RuOs3GeSn3 (P1) by GGA-PBE → ΔE_mix vs. R3 Ru4GeSn3 and R3 Os4GeSn3 -5.180 meV per atom